* LaTeCl (Pnma): PBE heat of formation -1.99 eV per atom
* Ga$_3$Ho (R$\bar{3}$m): r²SCAN heat of formation -0.56 eV per atom
* LaSI (Pbca): r²SCAN heat of formation -2.21 eV per atom
* ceria (CeO$_2$) (Fm$\bar{3}$m), without spin polarization: PBE heat of formation -3.43 eV per atom; vs experiment: CeO2 (Fm-3m): formation enthalpy -1088.3 kJ/mol, or -3.7598 eV/atom
* Mg$_4$H$_{29}$B$_7$ (Cm): r²SCAN heat of formation -0.25 eV per atom
* La$_2$O$_5$C (Cmcm): PBE heat of formation -2.81 eV per atom
* Pt$_2$Ba$_2$Ge (C2/c), without spin polarization: PBE heat of formation -0.75 eV per atom
* Ni$_2$YbH$_7$ (P6/mmm): r²SCAN heat of formation -0.19 eV per atom
* Mn$_6$LiSb$_6$ (P$\bar{6}$2m): r²SCAN heat of formation -0.24 eV per atom
* YPtGa (P-62m): r²SCAN heat of formation -1.17 eV per atom
* K5Ni2O6 (C2): r²SCAN heat of formation -1.25 eV per atom
* Sr3Mn2Cu2As4 (Immm): r²SCAN heat of formation -0.83 eV per atom
* Li2YBiI6 (Pm): r2SCAN+D4 heat of formation -1.23 eV per atom
* AlCr$_4$B$_4$ (Immm): PBE heat of formation -0.51 eV per atom
* AlAuY (P$\bar{6}$2m), without spin polarization: r²SCAN heat of formation -0.87 eV per atom
* Rh$_3$Ca$_2$Si (P6$_3$/mmc): r²SCAN heat of formation -0.67 eV per atom
* SrNi3O6 (C2/m): r²SCAN heat of formation -1.50 eV per atom
* Ir$_4$LuB$_4$ (P4$_2$/nmc): r²SCAN heat of formation -0.53 eV per atom
* Pt$_6$CaB$_4$ (P$\bar{3}$m1): r²SCAN heat of formation -0.45 eV per atom
* VK$_2$Cl$_6$ (I4/mmm): r2SCAN+U heat of formation -1.74 eV per atom
* CoO$_2$ (I$\bar{4}$2d): r²SCAN heat of formation -0.86 eV per atom
* Nd$_4$Sb$_3$ (I$\bar{4}$3d): r2SCAN+rVV10 heat of formation -1.27 eV per atom
* C$_3$H$_4$OSe (P$\bar{1}$): r2SCAN+rVV10 heat of formation -0.09 eV per atom
* PtK$_2$P$_2$ (Cmcm): PBE heat of formation -0.57 eV per atom
* Al$_9$Ni$_2$Hf$_4$Sc$_4$ (P$\bar{6}$m2), without spin polarization: r²SCAN heat of formation -0.53 eV per atom
* GaZn$_2$CuSe$_4$ (Pmn2$_1$): r2SCAN+rVV10 heat of formation -0.68 eV per atom
* As$_2$Te$_3$ (Pmn2$_1$): rev-vdW-DF2 heat of formation 0.08 eV per atom; vs experiment: As2Te3 (C2/m): formation enthalpy -9 kcal/mol (298 K)
* BaLiPO$_4$ (I$\bar{4}$): r²SCAN heat of formation -2.91 eV per atom
* Fe$_3$BiLi$_2$O$_8$ (R$\bar{3}$m): r2SCAN+U heat of formation -1.63 eV per atom
* RbLiF2 (C2/c): r2SCAN0 heat of formation -3.07 eV per atom
* HgHfB$_2$O$_6$ (R$\bar{3}$): r²SCAN heat of formation -2.50 eV per atom
* Li2PdF6 (P42/mnm): r²SCAN heat of formation -2.30 eV per atom